Q: What does r2SCAN+rVV10 give for Hf4O4TeS3 in Pmm2 (remark: doubtful: it includes the strain energy of another functional's geometry)?
A: The total energy minus that of the I4mm configuration in which 57% of pairs are unlike is 36.53 meV per atom.